formula & symmetry & case & theory & DOS within ~0.4 eV of E$_{F}$ [states/eV per atom] & spin polarisation near the Fermi level [%] & net spin magnetisation per cell [μ_B] & highest spin moment of any atom [μ_B] \\
\hline
NiCo$_{2}$B & C2, monoclinic & iron-on-nickel substitution (Fe$_{\mathrm{Ni}}$), 1 out of 8 & HISS & 0.182 & 7.61 & 33.26 & 3.186 \\